Computed values

According to r²SCAN molecular dynamics, one impact of a neutral 25 eV Ar atom on silicon (100) (clean p(2×2) buckled-dimer starting surface, added fluorine coverage 8.5 nm⁻²) (perpendicular incidence, target point 0.1 Å from the highest Si, line 0.78 Å from F lying 1.4 Å above the top and 0.10 Å from Si lying at the top, substrate at 0 K) (remark: one trajectory, not a mean) has a final kinetic energy Ek of the atoms left behind after a 539 fs simulation of 6.64 eV, a change in potential energy ΔU at the end of the trajectory, t = 539 fs of 10.28 eV and a final energy loss to the surrounding solid through damping after 539 fs of 7.94 eV.
According to LDA, rock-salt MgO with 2 Sc on Mg sites and 1 Mg vacancy in a 16-formula-unit supercell (lowest arrangement found, stress-free, space group Fmm2, pseudocubic axes a ≤ b ≤ c) (remark: not checked against measurements) has a unit cell parameter a of 4.186 Å, a unit cell parameter b of 4.186 Å, a lattice parameter c of 4.215 Å, a cell volume per formula unit of 18.47 Å^3 and a max. cell-angle deviation from 90° of 0.1 deg.
According to LAK on r²SCAN geometries, an O atom (bonded to 3 In; 3.12 Å from the defect) at two interstitial H from a split H2 (charge 0; as one H on metal and a hydroxyl; the metals nearest to either H are Zn at 1.6 Å, Zn at 2.4 Å, In at 2.5 Å, Zn at 2.6 Å and In at 2.7 Å) in amorphous In-Zn-O with In:Zn = 2:1 (remark: such values missed their lab check; a learned potential made the glass) has a nuclear quadrupole coupling constant C_Q of ¹⁷O of 4.07 MHz.
At the RPBE ΔSCF on r²SCAN+rVV10 geometries level, a surface Co atom (bonded to H and 9 Co, and to C of the adsorbate; 0.1 Å above the adsorbate-free surface's top heavy atom) beside intact adsorbed AlMe2Cl on pristine Co(0001) (adsorbed at a surface density of 1.19 × 10¹⁴ per cm²) (remark: its lab check passed, but had no case like this; partly dissociated, with a bond stretched by over 18%; at best metastable, as a reacted form is lower; about the mean of a spin-split line) shows a XPS chemical shift of Co 2p3/2 from the substrate component of -0.13 eV.
At the transition-state theory on rev-vdW-DF2//r²SCAN+rVV10 level, the reaction O-CrO2Cl* + H2O → O-CrO2(OH)* + HCl (co-reactant's ligand exchange; following O-H* + CrO2Cl2 → O-CrO2Cl* + HCl; the grafted Cr is bonded to one O of the surface) on α-cristobalite SiO2(101) with 4.9 single silanols per nm² (1.63 nm² cell) (remark: r2SCAN+rVV10 missed its lab check on barriers; the products lie above the transition state) shows a log₁₀ of the first-order rate constant for reaction from the adsorbed state, in s⁻¹, at 300 °C of 5.8 and a log₁₀ of the first-order rate constant for reaction from the adsorbed state, in s⁻¹, at 400 °C of 6.9.
At the harmonic transition-state theory on r²SCAN+rVV10//rev-vdW-DF2 level, the reaction Al(acac)(CH3)* → Al(acac)* + CH3* on Al/Ru-terminated RuAl(110) (acac: acetylacetonate) (remark: the same calculation in rev-vdW-DF2 missed its lab check on barriers; the slab's lower magnetic state isn't used) shows a 200 °C forward rate constant, log10(k/s⁻¹) of 7.6, a 300 °C forward rate constant, log10(k/s⁻¹) of 8.9, a 400 °C forward rate constant, log10(k/s⁻¹) of 9.8 and a log10 kb (s⁻¹ per site, unit coverages) at 300 °C of 11.8.
According to RPBE on rescaled r²SCAN geometries, an excess fluorine atom in a-Hf41Si11N48 (mean across simulation boxes, uncorrected for zero-point motion) (remark: not checked against measurements; for H in metallic glasses such barriers are mostly above the measured ones; a learned potential made the glass) has a per-atom permeation barrier relative to gaseous F2 of -2.08 eV.
At the ωB97M-V/SMD//B3LYP-D4 level, the transformation of W(O)2(OH)(NHW(O)2(OH)) into W(O)2(OH)(NH2) and W(O)2F(OH) by reaction with HF under aqueous conditions (non-ionized species at 1 mol·L⁻¹ in pure water, solvent not modeled explicitly) (remark: checked against only a few measurements; the continuum hydrates HF too weakly) shows a reaction free energy at 25 °C of -63.7 kJ mol⁻¹ and a reaction electronic energy of -64.3 kJ mol⁻¹.
At the ωB97M-V/SMD//B3LYP-D4 level, the aqueous oxidation of the Si-Si bond of SiF3-SiH2CH3 (a cluster model of carbon-doped silicon) by H2O2 (1 M etchant, +3 explicit H2O, multi-step oxidation) (remark: this method missed its lab check; in ωB97M-V/SMD it lies below a neighboring minimum, so is no barrier from that side) shows a G_rel of the Si–O bond-forming, H-transfer transition state TS1 (25 °C, zero at separated reactants) of 38.1 kJ mol⁻¹.
According to r²SCAN+rVV10, zinc blende GaN with Sr on 16.7% of the cation sites and Si on 16.7% of the cation sites (stress-free, one quasi-random Ga32Sr8Si8N48 cell) has an effective coordination number of N of 3.2 and a mean bond length of nitrogen atoms of 1.906 Å.
According to HSE06, the arsenic self-interstitial in cubic GaAs (total magnetic moment 1 μB for q = 0 and 0 μB for q = -1, metastable configuration at q = 0) (remark: such energies were too low in their lab check) has a vertical emission energy for radiative capture of an electron by the defect in charge state 0 of 0.13 eV, a vertical photoionization energy for electron emission from charge state -1 of 0.73 eV, a vertical PL energy, valence band hole captured by the defect at q = -1 of 0.62 eV and a vertical optical ionization energy, hole to the valence band, initial charge state 0 of 1.22 eV.
At the r2SCAN level, an O atom (bonded to 2 In and 1 Ga at 1.91 to 2.12 Å) (the lower in coupling of 2 such) in amorphous In-Ga-O with In:Ga = 1:1 (no defects, quench #8) (remark: such values missed their lab check; a learned potential made the glass) shows a nuclear quadrupole coupling constant C_Q of ¹⁷O of 3.80 MHz and a ηQ of 0.61.
At the r²SCAN+rVV10 on r²SCAN geometries level, an added Cs atom in a-Si2N2O (EF at midgap) (remark: not checked against measurements; a learned potential made the glass; the guest binds to a flaw of the glass in some cells) shows a stable charge state q of 1 e.
At the HSE06 level, a fluorine atom occupying an oxygen lattice site paired with a fluorine atom occupying an oxygen lattice site in rock-salt MgO (charge +1, spin 1/2, about D2h symmetry, nucleus: O with 6 Mg at 2.09 to 2.14 Å, 2.09 Å from the atom with the most spin, mean of 4 alike) (remark: this charge is never the stable one) shows a ¹⁷O A-tensor eigenvalue of smallest magnitude of -78.5 MHz, an intermediate-magnitude principal value of the ¹⁷O hyperfine tensor of -78.9 MHz, a principal component of A(¹⁷O) with the largest absolute value of -87.2 MHz and a core-polarization contribution to the ¹⁷O isotropic hyperfine coupling constant of 0.44 MHz.
At the r2SCAN level, a Zn atom (bonded to 4 O; 2.75 Å from the defect) (the higher in shift of 2 such) at interstitial H (charge -1; as a hydroxyl; nearest metals Zn at 2.4 Å, Zn at 2.4 Å, Zn at 2.7 Å, Zn at 2.8 Å and Zn at 2.9 Å) in amorphous In-Zn oxide (In:Zn = 1:3) (remark: not checked against measurements; a learned potential made the glass; it may ionize in a larger cell; metals trap two of the electrons, and in HSE06 such forms are almost never as stable as charge +1; includes a lasting rearrangement of the glass; without the cell's charged background, about 0.2 eV higher per unit of positive charge; with the core hole its sign may differ) shows an initial-state Zn 1s binding energy relative to the average for zinc in the defect-free film of -0.06 eV and a change in the atom's initial-state Zn 1s binding energy on introducing the defect of 0.03 eV.
At the ωB97X-D3(BJ) level, gaseous PtCl2(PMe3)⁺ (doublet, cation of: dichloro(trimethylphosphine)platinum) shows a zero-point vibrational energy (ZPVE) of 3.242 eV.